Calculated properties

Q: What does PBEsol+D3(BJ) give for rhombohedral LiCa2AgBr6 (space group R3)?
A: The heat of formation is -1.94 eV atom⁻¹.